[DFT-PBE] Sr2RuNbO6 (I4/m, tetragonal): net magnetization = 0.10 μ_B/atom
[DFT-PBE] CrWN2 (P-6m2, hexagonal) (remark: not the ground state): net magnetization = 0.37 μ_B/atom